Calculations on gaseous SO3 (name: sulfur trioxide) with binary-encounter-Bethe (BEB) theory on Hartree-Fock orbitals with an ωB97M-V threshold (remark: not checked against measurements) yield an electron-impact TICS at 200 eV of 5.07 Å², an electron-impact TICS at 500 eV of 3.25 Å² and an electron-impact TICS at 1000 eV of 2.04 Å². With binary-encounter-Bethe (BEB) theory on Hartree-Fock orbitals with an ωB97M-V threshold, we obtain for gaseous TaF5(CO) (name: carbonylpentafluorotantalum) (remark: not checked against measurements; its ionization threshold is unsure; Hartree-Fock's electronic state may differ from DFT's) an electron-impact TICS at 200 eV of 9.45 Å², an electron-impact TICS at 500 eV of 6.37 Å² and an electron-impact TICS at 1000 eV of 4.09 Å². Calculations on gaseous SbOF3 (name: trifluorooxoantimony) with binary-encounter-Bethe (BEB) theory on Hartree-Fock orbitals with an ωB97M-V threshold (remark: not checked against measurements) yield an electron-impact TICS at 200 eV of 6.48 Å², an electron-impact TICS at 500 eV of 4.23 Å² and an electron-impact TICS at 1000 eV of 2.68 Å². With binary-encounter-Bethe (BEB) theory on Hartree-Fock orbitals with an ωB97M-V threshold, we obtain for gaseous ReO2F3 (name: trifluorodioxorhenium) (remark: not checked against measurements; Hartree-Fock's electronic state may differ from DFT's) an electron-impact TICS at 200 eV of 7.74 Å², an electron-impact TICS at 500 eV of 5.18 Å² and an electron-impact TICS at 1000 eV of 3.32 Å². With binary-encounter-Bethe (BEB) theory on Hartree-Fock orbitals with an ωB97M-V threshold, we obtain for gaseous NO3 (name: the neutral radical of the nitrato ligand) (remark: not checked against measurements; its ionization threshold is unsure) an electron-impact TICS at 200 eV of 4.39 Å², an electron-impact TICS at 500 eV of 2.87 Å² and an electron-impact TICS at 1000 eV of 1.82 Å². Calculations on gaseous C2F5COF (name: pentafluoropropionyl fluoride) with binary-encounter-Bethe (BEB) theory on Hartree-Fock orbitals with an ωB97M-V threshold (remark: not checked against measurements) yield an electron-impact TICS at 200 eV of 9.70 Å², an electron-impact TICS at 500 eV of 6.59 Å² and an electron-impact TICS at 1000 eV of 4.25 Å². Calculations on gaseous PtF3 (name: platinum trifluoride) with binary-encounter-Bethe (BEB) theory on Hartree-Fock orbitals with an ωB97M-V threshold (remark: not checked against measurements; Hartree-Fock's electronic state may differ from DFT's) yield an electron-impact TICS at 200 eV of 6.69 Å², an electron-impact TICS at 500 eV of 4.46 Å² and an electron-impact TICS at 1000 eV of 2.85 Å². With binary-encounter-Bethe (BEB) theory on Hartree-Fock orbitals with an ωB97M-V threshold, we obtain for gaseous ZrF4(NCMe) (name: (acetonitrile)tetrafluorozirconium) (remark: not checked against measurements; its ionization threshold is unsure; Hartree-Fock's electronic state may differ from DFT's) an electron-impact TICS at 200 eV of 11.1 Å², an electron-impact TICS at 500 eV of 7.18 Å² and an electron-impact TICS at 1000 eV of 4.54 Å². Calculations on gaseous MoF4Cl2 (name: dichlorotetrafluoromolybdenum) with binary-encounter-Bethe (BEB) theory on Hartree-Fock orbitals with an ωB97M-V threshold (remark: not checked against measurements; Hartree-Fock's electronic state may differ from DFT's) yield an electron-impact TICS at 200 eV of 10.8 Å², an electron-impact TICS at 500 eV of 6.87 Å² and an electron-impact TICS at 1000 eV of 4.31 Å². Calculations on gaseous IrF3Cl (name: chlorotrifluoroiridium) with binary-encounter-Bethe (BEB) theory on Hartree-Fock orbitals with an ωB97M-V threshold (remark: not checked against measurements; Hartree-Fock's electronic state may differ from DFT's) yield an electron-impact TICS at 200 eV of 8.30 Å², an electron-impact TICS at 500 eV of 5.36 Å² and an electron-impact TICS at 1000 eV of 3.38 Å². With binary-encounter-Bethe (BEB) theory on Hartree-Fock orbitals with an ωB97M-V threshold, we obtain for gaseous CHF3 (name: trifluoromethane) (remark: not checked against measurements; its ionization threshold is unsure) an electron-impact TICS at 200 eV of 4.37 Å², an electron-impact TICS at 500 eV of 2.96 Å² and an electron-impact TICS at 1000 eV of 1.91 Å². With binary-encounter-Bethe (BEB) theory on Hartree-Fock orbitals with an ωB97M-V threshold, we obtain for gaseous (SiF3)2O (name: hexafluorodisiloxane) (remark: not checked against measurements) an electron-impact TICS at 200 eV of 9.51 Å², an electron-impact TICS at 500 eV of 6.42 Å² and an electron-impact TICS at 1000 eV of 4.12 Å². Calculations on gaseous SnF4(NCMe) (name: (acetonitrile)tetrafluorotin) with binary-encounter-Bethe (BEB) theory on Hartree-Fock orbitals with an ωB97M-V threshold (remark: not checked against measurements; its ionization threshold is unsure) yield an electron-impact TICS at 200 eV of 10.5 Å², an electron-impact TICS at 500 eV of 6.73 Å² and an electron-impact TICS at 1000 eV of 4.24 Å². Calculations on gaseous BHFCl (name: chlorofluoroborane) with binary-encounter-Bethe (BEB) theory on Hartree-Fock orbitals with an ωB97M-V threshold (remark: not checked against measurements) yield an electron-impact TICS at 200 eV of 4.68 Å², an electron-impact TICS at 500 eV of 2.84 Å² and an electron-impact TICS at 1000 eV of 1.75 Å². With binary-encounter-Bethe (BEB) theory on Hartree-Fock orbitals with an ωB97M-V threshold, we obtain for gaseous TeOF3 (name: trifluorooxotellurium) (remark: not checked against measurements) an electron-impact TICS at 200 eV of 6.52 Å², an electron-impact TICS at 500 eV of 4.28 Å² and an electron-impact TICS at 1000 eV of 2.72 Å². Calculations on gaseous TiF4(NCMe) (name: (acetonitrile)tetrafluorotitanium) with binary-encounter-Bethe (BEB) theory on Hartree-Fock orbitals with an ωB97M-V threshold (remark: not checked against measurements; Hartree-Fock's electronic state may differ from DFT's) yield an electron-impact TICS at 200 eV of 10.6 Å², an electron-impact TICS at 500 eV of 6.88 Å² and an electron-impact TICS at 1000 eV of 4.36 Å².